Computed values

We ran r²SCAN on BaNiSi in P21/c and found that its bulk modulus B is 45 GPa.
We ran r²SCAN on Nd2CuIn3 in P3m1 and found that its bulk modulus B is 65 GPa.
When AuThN in P4/nmm is calculated with r²SCAN, the bulk modulus B is 95 GPa.
When Li4Cu3Mn3Sn2O16 in C2/m is calculated with r²SCAN, the bulk modulus B is 121 GPa.
When TiTaRu2 in Fm-3m is calculated with r²SCAN, the bulk modulus B is 251 GPa.
We ran r²SCAN+rVV10 on HgCdSeS in Cc and found that its bulk modulus B is 58 GPa.
We ran r²SCAN on Hf6Al2N in Fm-3m and found that its bulk modulus B is 138 GPa.
When Ag2GeSeS2 in Cc is calculated with r²SCAN+rVV10, the bulk modulus B is 53 GPa.
We ran r²SCAN+rVV10 on Ge3SiTe4 in R3m and found that its bulk modulus B is 37 GPa.
When Ge4Sb2Te7 (GST427) in R-3m is calculated with r²SCAN+rVV10, the bulk modulus B is 40 GPa.
We ran r²SCAN on Pt2GaSb in P-6m2 and found that its bulk modulus B is 152 GPa.
We ran r²SCAN+rVV10 on In2GaAs3 in I-4m2 and found that its bulk modulus B is 64 GPa.
When Li2Cu2ZrSe4 in C2/m is calculated with r²SCAN+rVV10, the bulk modulus B is 50 GPa.
When Mn8Ni9Al18Sb in C2/m is calculated with r²SCAN, the bulk modulus B is 116 GPa.
We ran r²SCAN on Tb6C3Se2 in C2/m and found that its bulk modulus B is 87 GPa.
We ran r²SCAN on SmCoGa5 in P4/mmm and found that its bulk modulus B is 94 GPa.
When Zr2Nb2Rh in I4/mmm is calculated with r²SCAN, the bulk modulus B is 152 GPa.
We ran r²SCAN+rVV10 on SrPt4P6 in C2/c and found that its bulk modulus B is 159 GPa.
When GeNb3Te6 in Pnma is calculated with r²SCAN+D4, the bulk modulus B is 35 GPa.
We ran r²SCAN+U on NiO2 (nickel(IV) oxide) in R-3m and found that its bulk modulus B is 65 GPa.
When Zn(NO3)2 (zinc dinitrate) in Pa-3 is calculated with r²SCAN, the bulk modulus B is 50 GPa.
When SrLaScTiO6 in Pc (no spin) is calculated with r²SCAN, the bulk modulus B is 175 GPa.
We ran r²SCAN on K3Zn2HF6 in I4/mmm and found that its bulk modulus B is 58 GPa.
When HfTi7Nb8C16 in P-1 is calculated with r²SCAN, the bulk modulus B is 285 GPa.
When Al8BiAs7 in F-43m is calculated with r²SCAN+rVV10, the bulk modulus B is 72 GPa.
We ran r²SCAN+D4 on Nd4C2O in R-3m and found that its bulk modulus B is 64 GPa.
When TaVI6 in P-31m is calculated with r²SCAN, the bulk modulus B is 8 GPa.
We ran r²SCAN on FeCo5 in Cmmm and found that its bulk modulus B is 203 GPa.
We ran r²SCAN+rVV10 on Na3InF6 (sodium hexafluoroindate) in P21/c and found that its bulk modulus B is 50 GPa.
We ran r²SCAN on Li6ZnGa2 in Cmcm and found that its bulk modulus B is 33 GPa.
We ran r²SCAN on Ru2VIn in P4/mmm and found that its bulk modulus B is 217 GPa.
When ScNi3 in Pm-3m is calculated with r²SCAN, the bulk modulus B is 162 GPa.